First-principles data

* Al2AsSb (space group P3m1), +0.5% biaxial strain in the (0001) plane: LDA+SOC (remark: doubtful: the gap is so narrow that the bands may be crossed or inverted) computed direct band gap 0.058 eV